tetragonal ZrTiZnGa [I4̄m2] by HSE06 (remark: doubtful: it includes the strain energy of another functional's geometry) → E_f -0.38 eV/atom
tetragonal In₂Ga₃P₅ [I4̄m2], neutral Vac_P center (next to 4 Ga), supercell size: 30 atoms by r2SCAN → average displacement of first-nearest-neighbor atoms away from the defect site -0.122 angstrom, maximum atomic displacement in the host lattice 0.165 angstrom